Computed values

| crystal | space group | method | electron effective mass [m₀] |
|---|---|---|---|
| C14H12Br2S3 | P21212 | r2SCAN+rVV10 | 5.40 |
| Zn3GeTe2F6 | C2 | r2SCAN meta-GGA | 0.22 |